(10-11)-oriented Y4Ir2Pd surface (R-3m, #166), 12.3 Å slab by r2SCAN meta-GGA → work function φ 2.84 eV
Na2TlAs (P2_1/m, #11) by r2SCAN meta-GGA → cell parameter a 6.364 Å, b lattice parameter 4.508 Å, c 7.883 Å
Ti2RhC (R-3m), neutral Rh vacancy, 28-atom cell by r2SCAN-L → density of states N(E) averaged over approximately E_F ± 0.4 eV 0.674 states/eV per atom
(001)-oriented MgRh4Ge6 surface (I-42m, #121), 13.6 Å slab by r2SCAN+SOC (remark: doubtful: it includes the strain energy of another functional's geometry) → specific surface energy 1.37 J/m²